Computed values

We ran LDA on rescaled PBEsol geometries on the step along [011] on the (100) surface of Al (Fm-3m) (non-reconstructed (11 -1 1) vicinal slab, 1 ML step height, 15.6 Å terrace width) (remark: such dipoles came out smaller than the few measured ones) and found that its step dipole per period along the edge (positive values lower the work function) is 0.066 D.